DFT results

We ran r2SCAN+D3(BJ) on Li2TeI6 (space group #148) and found that its electron band mass is 1.34 m_0.
When GaAlSi2O6 (space group #157) is calculated with r2SCAN, the electron band mass is 1.10 m_0.